WSi₁₂As₆ (space group R3̄) / DFT-r2SCAN / formation enthalpy 0.27 eV atom⁻¹
Si3(BO3)4 (space group I-43d) / DFT-HSE06 / magnetic moment per atom 0.00 μB/atom
K₂Mn₄FeAlO₁₂ (space group C2/m), temperature: 300 / Boltzmann equation in r2SCAN+U (remark: without scattering by spins) / r2SCAN+U BTE lattice thermal conductivity κ_lat at 300 K, averaged over x, y and z 11.44 W/(m·K) / lattice thermal conductivity along the least conductive direction at 300 K (r2SCAN+U) 1.57 W/(m·K) / r2SCAN+U anisotropy ratio (max/min) of the lattice thermal conductivity at 300 K 11.0
LaGaN₂ (space group I4̄2d) / DFT-r2SCAN / K_0 133 GPa